Computed values

Task: estimate the HSE06 (partly with r2SCAN force constants) + T-matrix and Boltzmann transport result for a Cr atom occupying a Si lattice site (Cr_Si) in 3C-carborundum (N_defect = 1e20 cm^-3, charge state +2, free-carrier scattering omitted) (remark: the same calculation in r2SCAN missed its lab check on dopants that give free carriers; the defect's scattering is probably a little low; from a small supercell, whose images affect the defect strongly).
Answer: avg. phonon-defect scattering rate (ΔIFC only, f = 2 THz) 0.13 ns⁻¹, avg. phonon-defect scattering rate (ΔIFC only, f = 3 THz) 0.65 ns⁻¹, avg. phonon-defect scattering rate (ΔIFC only, f = 4 THz) 2.0 ns⁻¹, avg. phonon-defect scattering rate (ΔIFC only, f = 6 THz) 8.8 ns⁻¹, avg. phonon-defect scattering rate (ΔIFC only, f = 8 THz) 24 ns⁻¹ and avg. phonon-defect scattering rate (ΔIFC only, f = 12 THz) 61 ns⁻¹